{"formula": "NdCd (110)/cubic ZnS (110)", "xc": "r2SCAN+rVV10", "minimum interfacial distance [angstrom]": 2.89, "interfacial dipole [eV]": -0.809}
{"formula": "R-3m KErS2(10-14) on P3221 SiO2(10-10)", "xc": "r2SCAN+rVV10", "minimum interfacial distance [angstrom]": 2.04}
{"formula": "Cu (111)/HgF2 (111)", "xc": "r2SCAN+rVV10", "minimum interfacial distance [angstrom]": 2.05, "interfacial dipole [eV]": -1.39}
{"formula": "P-3m1 TiSe2(0001) on Fm-3m BaTe(100)", "xc": "r2SCAN+rVV10", "minimum interfacial distance [angstrom]": 3.39, "interfacial dipole [eV]": 0.964}
{"formula": "YF3 (101)/cubic C (110), fit 3", "xc": "r2SCAN+rVV10", "minimum interfacial distance [angstrom]": 2.61}
{"formula": "Ni3B (010)/ZnCN2 (110)", "xc": "r2SCAN+rVV10", "minimum interfacial distance [angstrom]": 1.92, "interfacial dipole [eV]": -0.650}
{"formula": "NbIr3 (100)/ZnTe (100)", "xc": "r2SCAN+rVV10", "minimum interfacial distance [angstrom]": 2.51, "interfacial dipole [eV]": -0.839}
{"formula": "Au (111)/CaCO3 (10-11)", "xc": "r2SCAN+rVV10", "minimum interfacial distance [angstrom]": 2.53, "interfacial dipole [eV]": 0.626}
{"formula": "Pd5B2 (100)/AlSb (110)", "xc": "r2SCAN+rVV10", "minimum interfacial distance [angstrom]": 2.46, "interfacial dipole [eV]": -0.222}
{"formula": "Mo3Te4 (10-11)/AlN (11-20)", "xc": "r2SCAN+rVV10", "minimum interfacial distance [angstrom]": 2.31, "interfacial dipole [eV]": 0.596}
{"formula": "hexagonal NbN (10-11)/RuGa2 (111)", "xc": "r2SCAN+rVV10", "minimum interfacial distance [angstrom]": 2.04, "interfacial dipole [eV]": -0.600}
{"formula": "SrMg (110)/cubic ZnS (110)", "xc": "r2SCAN+rVV10", "minimum interfacial distance [angstrom]": 2.51, "interfacial dipole [eV]": -1.97}
{"formula": "Gd2BiO2 (001)/CaO (100)", "xc": "r2SCAN+rVV10", "minimum interfacial distance [angstrom]": 3.48, "interfacial dipole [eV]": 0.740}
{"formula": "Ag (111)/BaTe (100)", "xc": "r2SCAN+rVV10", "minimum interfacial distance [angstrom]": 3.07, "interfacial dipole [eV]": 1.42}
{"formula": "Pm-3m NiAl(110) on Pnnm CaBr2(110)", "xc": "r2SCAN+rVV10", "minimum interfacial distance [angstrom]": 2.77, "interfacial dipole [eV]": 0.402}
{"formula": "P63/mmc Ti(0001) on P-31m PbSb2O6(10-11)", "xc": "r2SCAN+rVV10", "minimum interfacial distance [angstrom]": 1.92, "interfacial dipole [eV]": 0.0244}
{"formula": "cubic C (110)/SrMg2N2 (0001), fit 2", "xc": "r2SCAN+rVV10", "minimum interfacial distance [angstrom]": 2.28}
{"formula": "Fe (100)/MgO (100)", "xc": "r2SCAN+rVV10", "minimum interfacial distance [angstrom]": 2.10, "interfacial dipole [eV]": 1.88}
{"formula": "C2/m Ta2Te3(20-1) on P63mc CdBr2(0001) [4H polytype]", "xc": "r2SCAN+rVV10", "minimum interfacial distance [angstrom]": 3.69, "interfacial dipole [eV]": 0.0449}
{"formula": "Pm-3m NbIr3(100) on P63mc InN(10-10)", "xc": "r2SCAN+rVV10", "minimum interfacial distance [angstrom]": 1.98, "interfacial dipole [eV]": 0.549}
{"formula": "Ag (111)/YOF (0001)", "xc": "r2SCAN+rVV10", "minimum interfacial distance [angstrom]": 2.69, "interfacial dipole [eV]": 0.594}
{"formula": "CuTe (001)/AlN (10-10)", "xc": "r2SCAN+rVV10", "minimum interfacial distance [angstrom]": 2.94, "interfacial dipole [eV]": -0.390}
{"formula": "TiN (100)/SrSnO3 (101), fit 2", "xc": "r2SCAN+rVV10", "minimum interfacial distance [angstrom]": 2.11, "interfacial dipole [eV]": -0.334}
{"formula": "ScAl3 (100)/cubic ZnS (110)", "xc": "r2SCAN+rVV10", "minimum interfacial distance [angstrom]": 2.47, "interfacial dipole [eV]": -0.576}